DFT results

formula; space group; theory; ε1 at 633 nm; imaginary relative permittivity (2nk) at 633 nm
tetragonal Nb2VRu9; P4/mmm, tetragonal; r2SCAN meta-GGA; -5.4; 35
Pt3Bi2S2; I213; r2SCAN meta-GGA; 3.7; 17
tetragonal Rh2TiIn; I4/mmm, tetragonal; r2SCAN meta-GGA; 10; 25
Mg2PdGa3; P63/mmc; r2SCAN meta-GGA; -18; 31
rhombohedral Ca2PdZn16; R3m, rhombohedral; r2SCAN meta-GGA; -14; 20
tetragonal HfTi4Cu; P4/mmm, tetragonal; r2SCAN meta-GGA; -6.2; 21
orthorhombic Ni4PtCu; Cmmm, orthorhombic; r2SCAN meta-GGA; -16; 20
tetragonal Ti2Pt2In; P4/mbm, tetragonal; r2SCAN meta-GGA; 0.84; 26
La6Rh2IrN; R3; r2SCAN meta-GGA; 4.8; 16
Er2AlSi2; Immm; r2SCAN meta-GGA; 5.8; 20
orthorhombic HfFe2Al10; Cmcm, orthorhombic; r2SCAN meta-GGA; 7.6; 29
monoclinic Na2Hf2ZrS6; C2/m, monoclinic; r2SCAN meta-GGA; 3.9; 0.38